Calculated properties

DFT-HSE06 predicts that SnGe5Se5Te (P3m1) has a computed lowest direct band-gap energy E_dir of 0.793 eV.